Calculated properties

At the r²SCAN level, the F_O defect in amorphous InGaZnO₄ with a low mass density of 5.53 g cm⁻³ (O site originally coordinated by Ga (1.83 Å), two Zn (1.98 and 2.49 Å) and In (2.16 Å)) (remark: a learned potential made the glass; not checked against measurements; one site in one model) shows a Fermi level, counted upwards from the conduction band minimum, at which the ion takes two electrons and parts into a neutral O vacancy and a distant ion (charge +1) of 0.71 eV.